* NaSc3Ga4Hf2N10 in P3m1: r²SCAN net magnetic moment 0.00 μB/atom